wurtzite indium mononitride, tantalum at an interstitial site by HSE (remark: a lower state may be missing; a further charge may be stable; the guest may have taken a host atom's site; this method missed its lab check) → q_max (stable charge states) 5 e